{"compound": "Ta2Se (001) [P4/nmm]/Ba2ZrO4 (001) [I4/mmm]", "method": "r2SCAN+rVV10", "shortest distance across [Å]": 3.12, "interface dipole [eV]": 0.473}